| Compound | Symmetry | System | Method | Remark | Result | experiment |
|---|---|---|---|---|---|---|
| rhombohedral CsIBr6 | R-3m | - | LDA | doubtful | mean electronic dielectric constant ε∞ 9.659; static refractive index n(0) averaged over directions 3.108 | - |
| SrMgO2 | P3121 | - | LDA | - | mean electronic dielectric constant ε∞ 3.385; static refractive index n(0) averaged over directions 1.840; birefringence Δn (ne − no) 0.013 | - |
| rhombohedral Na2Li2CaP2 | R-3m | under uniaxial strain of -2.4% in the [1-100] direction, other dimensions fixed | PBEsol | doubtful | mean electronic dielectric constant ε∞ 7.777; static refractive index n(0) averaged over directions 2.789 | - |
| Sr2Hf3S8 | C2/m | - | HLE16 | - | mean electronic dielectric constant ε∞ 5.296; static refractive index n(0) averaged over directions 2.301 | - |
| monoclinic CsRbK2O4 | C2 | - | r2SCAN | - | mean electronic dielectric constant ε∞ 2.667; static refractive index n(0) averaged over directions 1.633 | - |
| B2 BaTe | - | (001) in-plane biaxial strain of -1.5%, no out-of-plane cell relaxation | PBEsol | doubtful | mean electronic dielectric constant ε∞ 9.834; static refractive index n(0) averaged over directions 3.136 | unstrained BaTe (Fm-3m): refractive index = 2.44 (at 589 nm); unstrained BaTe (rock-salt, Fm-3m): electronic permittivity = 5.3 |
| hexagonal WN2 | P6_422 | - | r²SCAN+D3(BJ) | - | mean electronic dielectric constant ε∞ 8.930; static refractive index n(0) averaged over directions 2.988 | - |
| InPO4 | Cmmm | - | PBEsol | doubtful | mean electronic dielectric constant ε∞ 4.391; static refractive index n(0) averaged over directions 2.096 | InPO4 (orthorhombic, Cmcm): refractive index = 1.623 (greatest principal value) |